{"formula": "Cs2Mn3Te4", "sg": "Ibam", "case": "(010) surface, ending in Mn over CsTe2, from the bulk band edges", "xc": "HSE06", "CBM depth below vacuum [eV]": 2.86}